{"compound": "indium aluminum phosphide InAl2P3", "space_group": "P3m1, #156", "system": "(11-20) face, slab thickness = 5.9 Å", "method": "PBEsol", "computed band gap [eV]": 0.5}
{"compound": "SnSi3", "space_group": "Fmm2", "system": "(010) surface, 9.6 Å film, hydrogen-capped", "method": "PBEsol", "distance between the film's outermost nuclei other than H [Å]": 8.299, "shortest distance between two atoms other than H [Å]": 2.358}
{"compound": "ordered W0.5Mo0.5S2", "space_group": "C2/m, #12", "system": "isolated sheet, 2-layer slab", "method": "PBE+D3(BJ)", "cleavage energy [J/m2]": 0.6}
{"compound": "AlInAsSb", "space_group": "R3m, #160", "method": "PBE", "lattice constant a [Å]": 4.357, "lattice constant c [Å]": 21.57, "density [g/cm³]": 4.756, "mean distance to the nearest neighbour [Å]": 2.641, "shortest distance between two atoms [Å]": 2.608}
{"compound": "corundum V2O3 (0001)", "space_group": "R-3c, #167", "system": "slab thickness = 4.7 Å", "method": "PBEsol+U", "remark": "doubtful: the result may owe much to the strain of another method's geometry", "spin polarisation near the Fermi level [%]": 100, "largest spin moment on one atom [μB]": 2.051}
{"compound": "ZnCdSSe", "space_group": "Pmm2, #25", "system": "neutral sulfur-site vacancy (V_S), +0.75% equibiaxial strain parallel to (100) ({100} of the underlying tetragonal lattice), 32-atom simulation cell, pure elements as reservoirs", "method": "revPBE+D3(BJ)", "remark": "doubtful: it includes the strain energy of another functional's geometry", "formation energy [eV]": 3.1}
{"compound": "beryllium zinc oxide BeZnO2", "space_group": "I-42d, #122", "system": "(110) face, slab thickness = 4.6 Å", "method": "PBE", "ionization energy [eV]": 6.2}
{"compound": "Nb2MoReS8", "space_group": "Pmm2", "method": "r²SCAN+rVV10", "density [g/cm³]": 5.402, "mean distance to the nearest neighbour [Å]": 2.425, "lattice constant a [Å]": 3.279, "lattice constant b [Å]": 12.06, "lattice constant c [Å]": 5.630, "mean distance from Nb to its 6 nearest neighbours [Å]": 2.457}